Task: estimate the HSE06 on r2SCAN geometries result for an O atom (bonded to 2 In and 1 Zn; 2.90 Å from the defect) at an O vacancy holding one H (charge +1; as H on metal; the missing O was bonded to 2 In, 1 Ga and 1 Zn; nearest metals Zn at 2.1 Å, Ga at 2.2 Å, In at 2.6 Å, In at 2.7 Å and Ga at 3.3 Å) in amorphous InGaZnO4 of low density (4.75 g/cm³) (remark: such values missed their lab check; a learned potential made the glass; the sign means little, as η is near 1).
Answer: ¹⁷O quadrupole coupling C_Q (eQV_zz/h) -5.49 MHz